Calculated properties

Crystal, Functional, Remark, "dTS(C-H), breaking bond [angstrom]", "H–O distance in the transition state, forming bond [angstrom]", "Magnitude of the imaginary vibrational wavenumber at the saddle point, slab kept rigid [cm⁻¹]", Bader charge on the adsorbate in the transition state (net) [e], Zero-point energy correction to the forward activation energy [eV]
reaction CH3C(C)CHC(CH3)CHO* + O* → CH3C(C)CHC(CH3)CO* + OH* on the Ru(0001) surface, rev-vdW-DF2, "a lower path, on which other bonds change too, may exist", 1.58, 1.40, 1522, -1.79, -0.21